First-principles data

DFT (PBEsol) run on Co8B3C [C2/m] (remark: doubtful: the cell and its end members may not have kept one structure) finished: energy of mixing from Co2C and Co2B in the Pnnm structure = 35.20 meV/atom